First-principles data

InSc₂N in Cmcm, (001) slab, slab thickness = 11.2 Å by HSE12 => density of states within about 0.2 eV of the Fermi level 0.352 states/eV per atom
Pd₂Ge₃ in Pnma, (001) slab, slab thickness = 6.3 Å by GGA-PBEsol => computed band gap 0.00 eV
Ag₄LaMg₅ in P4/mmm by OFR2 => density of states within about 0.2 eV of the Fermi level 0.496 states/eV per atom
Na₂CsH₃ in Immm, (010) slab, slab thickness = 9.5 Å by DFT-LDA => electron affinity 1.60 eV
TaFeB4 in P6/mmm by r2SCAN-L => density of states within about 0.2 eV of the Fermi level 0.355 states/eV per atom
GaNiRuV in I-4m2, (100) slab, slab thickness = 5.7 Å by HSE06 hybrid DFT => computed band gap 0.00 eV
Y2PdGa in Fm-3m, neutral Pd-on-Ga antisite, 32-atom cell, from the pure elements by HSE06 hybrid DFT (remark: doubtful: it includes the strain energy of another functional's geometry) => formation energy -0.87 eV
AgPt₂Sc in I4/mmm, lithium at the silver position, substitution level 1/8 by SG4 => substitution energy -0.46 eV
ScRbS₂, slab cut parallel to the (11-20) plane, thickness ≈ 10 Å, K substituted for the outermost Rb by GGA-PBEsol => electron affinity 2.83 eV
Sn₃In₂Ni₆Sb in Pmm2 by PET-OMat-S (machine-learned potential) => volume 17.5 Å³ per atom
SnWS₃Se in Imm2, (110) slab, slab thickness = 15.3 Å by DFT-LDA => computed band gap 0.00 eV
Pd8Cu in I4/mmm, (110) surface, 17.3 Å film by r2SCAN meta-GGA => work function 5.07 eV
Ga₂GeBi in I-42d by HSE06 hybrid DFT => density of states within about 0.4 eV of the Fermi level 0.434 states/eV per atom
ScPt2Zn3 in P6/mmm, neutral Sc-on-Zn antisite, 36-atom cell by r2SCAN+SOC => density of states within about 0.4 eV of the Fermi level 0.454 states/eV per atom
Pt₃RhCoLa in Imma by SevenNet-0 (machine-learned potential) (remark: not the ground state) => shear modulus (Hill average) 49.80 GPa, Young's modulus (Hill average) 135.1 GPa, highest zone-centre vibration of the computed cell 223.1 cm⁻¹, energy of mixing from LaRh2Pt3 and LaCo2Pt3 in the Cmmm structure -10.81 meV/atom, Poisson's ratio (Hill average) 0.356, longitudinal speed of sound in a polycrystal 4.046 km/s
Co₂Fe₂Ge, slab cut parallel to the (0001) plane, ca. 12 Å thick, in the ordered crystal's own setting by PBEsol+SOC => net magnetic moment 1.51 μB per atom
AlY₃N in Cmcm, (110) slab, slab thickness = 6.8 Å by r2SCAN meta-GGA => surface energy 1.13 J/m²
ordered GaTe₀.₅S₀.₅ in P6₃mc, free-standing 2D crystal, 4-layer by HSE06+D3(BJ) => computed smallest direct gap 0.292 eV
Ga₂SSeTe in Cm, bismuth at the selenium position, substitution level 1/6 by HSE06 hybrid DFT => computed widest gap near the Fermi level 1.162 eV, computed gap between filled and empty levels 0.000 eV
In₂Cu₆Au in C2/m by HSE06 hybrid DFT => volume 14.7 Å³ per atom
CoFe₄Mn₃ in Pmm2 by r2SCAN meta-GGA (remark: doubtful: the cell isn't fully relaxed) => net magnetic moment 2.92 μB per atom
IrTa in P4/mmm by r2SCAN meta-GGA => density of states within about 0.4 eV of the Fermi level 0.709 states/eV per atom
Hf4Bi7Sb in I-42m by HSE12s+SOC (remark: doubtful) => density of states within about 0.4 eV of the Fermi level 0.316 states/eV per atom
ULi₂Br₆ in P-31c, free-standing 2D crystal, 1-layer-thick film by HISS (remark: not the ground state) => hole mass (harmonic mean over directions) 2.238 m_e, largest spin moment on one atom 1.940 μB